First-principles data

r2SCAN+rVV10 run on Sc3Zr2 (Cmcm) finished: rigidity modulus = 39 GPa, elastic modulus (E) = 100 GPa
r²SCAN run on Ca8FeGe (P4/nmm) finished: rigidity modulus = 14 GPa, elastic modulus (E) = 33 GPa
r2SCAN+U run on KCuIn2O4 (P-3m1) finished: rigidity modulus = 43 GPa, elastic modulus (E) = 114 GPa
r²SCAN run on chalcopyrite BeP2Si finished: rigidity modulus = 76 GPa, elastic modulus (E) = 183 GPa